Simulation summary

formula & system & functional & remark & E(product) − E(empty glass) − E(free molecule) [eV] \\
\hline
phosphorus-doped oxide (PSG) with 1 P per 8 Si (Si32P4O74 cell) & reaction Si-O + CH3OH → Si-OCH3 + H-O of one molecule with one Si-O bond, search over bonds of this kind, lowest result & r²SCAN on r²SCAN+rVV10 geometries & the same calculation in r2SCAN+rVV10 missed its lab check on reaction energies; the glass is a bond-switching model & -0.32 \\